First-principles data

Formula & Case & Functional & Remark & Result \\
\hline
gaseous As4 & name: tetraarsenic & B2GP-PLYP-D3(BJ)//ωB97X-D3(BJ) & - & IE_v 8.84 eV; adiabatic ionization energy 8.35 eV \\
gaseous Mo(NH2)3 & name: triamidomolybdenum & r²SCAN-D4//ωB97X-D3(BJ) & not checked against measurements & IE_v 7.98 eV; adiabatic ionization energy 6.50 eV; vertical electron affinity EA_v 0.19 eV; electron affinity (adiabatic) 0.25 eV; vertical detachment energy of the anion 0.21 eV \\
gaseous HfMe(NMe2) & name: (dimethylamido)(methyl)hafnium & r²SCAN-D4//ωB97X-D3(BJ) & not checked against measurements; the spin-orbit correction may lower a closed shell slightly too much & IE_v 6.17 eV; adiabatic ionization energy 5.90 eV \\
gaseous SnMe3(vinyl) & name: trimethyl(vinyl)tin & PBE0-D3(BJ)//ωB97X-D3(BJ) & not checked against measurements & IE_v 9.05 eV; adiabatic ionization energy 8.41 eV \\
gaseous HfCl4 & name: hafnium tetrachloride & r²SCAN-D4//ωB97X-D3(BJ) & not checked against measurements & IE_v 11.15 eV; adiabatic ionization energy 11.20 eV; vertical electron affinity EA_v 0.45 eV; electron affinity (adiabatic) 1.12 eV; vertical detachment energy of the anion 2.33 eV \\
gaseous In(allyl)Me2 & name: (allyl)dimethylindium & r²SCAN-D4//ωB97X-D3(BJ) & not checked against measurements & IE_v 7.75 eV; adiabatic ionization energy 6.84 eV; EA (adiabatic, to the rearranged anion) 0.62 eV; VDE of the anion after isomerisation 1.23 eV \\
gaseous SiMe2(tBu) & name: (tert-butyl)dimethylsilicon & PBE0-D3(BJ)//ωB97X-D3(BJ) & not checked against measurements & IE_v 7.08 eV; adiabatic ionization energy 6.08 eV; vertical electron affinity EA_v 0.26 eV; vertical detachment energy of the anion 1.36 eV \\
gaseous TeHI & name: hydridoiodotellurium & B2GP-PLYP-D3(BJ)//ωB97X-D3(BJ) & not checked against measurements & IE_v 8.40 eV; adiabatic ionization energy 8.43 eV; electron affinity (adiabatic) 1.92 eV \\
gaseous tBuBr & name: tert-butyl bromide & CCSD(T)//ωB97X-D3(BJ) & - & IE_v 9.99 eV \\
gaseous GeCl(OH)2 & name: chlorodihydroxogermanium & r²SCAN-D4//ωB97X-D3(BJ) & not checked against measurements & IE_v 9.17 eV; adiabatic ionization energy 8.11 eV; vertical electron affinity EA_v 1.88 eV; electron affinity (adiabatic) 2.91 eV; vertical detachment energy of the anion 3.72 eV \\
gaseous GaMe3(OMe2) & name: (dimethyl ether)trimethylgallium & r²SCAN-D4//ωB97X-D3(BJ) & not checked against measurements & IE_v 8.47 eV; adiabatic ionization energy 7.55 eV \\
gaseous MoF5(NCO) & name: pentafluoro(isocyanato)molybdenum & B2GP-PLYP-D3(BJ)//ωB97X-D3(BJ) & not checked against measurements & IE_v 12.42 eV; adiabatic ionization energy 11.35 eV; vertical electron affinity EA_v 3.53 eV \\
gaseous GaMe2(NHMe) & name: dimethyl(methylamido)gallium & CCSD(T)//ωB97X-D3(BJ) & - & IE_v 8.55 eV \\
gaseous Cu(N2) & name: (dinitrogen)copper & r²SCAN-D4//ωB97X-D3(BJ) & not checked against measurements & IE_v 8.14 eV; adiabatic ionization energy 6.93 eV; vertical electron affinity EA_v 1.26 eV; electron affinity (adiabatic) 1.26 eV; vertical detachment energy of the anion 1.27 eV \\
gaseous MoS3 & name: molybdenum trisulfide & CCSD(T)//ωB97X-D3(BJ) & not checked against measurements; spin-contaminated & IE_v 8.87 eV \\
gaseous Mo(OH) & name: hydroxomolybdenum & PBE0-D3(BJ)//ωB97X-D3(BJ) & not checked against measurements & IE_v 7.66 eV; adiabatic ionization energy 7.57 eV; vertical electron affinity EA_v 0.47 eV; electron affinity (adiabatic) 0.50 eV; vertical detachment energy of the anion 0.52 eV \\